First-principles data

r2SCAN run on Nb4ScS8 (P63/mmc) finished: Nb–S nearest-neighbor distance = 2.45 Å, Sc–S nearest-neighbor distance = 2.57 Å
r2SCAN+rVV10 run on SbBr5Cl6 (P-1) finished: Sb–Cl nearest-neighbor distance = 2.36 Å, nearest-neighbour Br–Br distance = 2.38 Å
r2SCAN+rVV10 run on DyLa2K3Te6 (C2/m) finished: Dy–Te nearest-neighbor distance = 3.11 Å, La–Te nearest-neighbor distance = 3.23 Å, K–Te nearest-neighbor distance = 3.48 Å
r2SCAN run on Au2TiMg (Pmmm) finished: Mg–Au nearest-neighbor distance = 2.80 Å, nearest-neighbour Ti–Ti distance = 2.81 Å, Ti–Au nearest-neighbor distance = 2.82 Å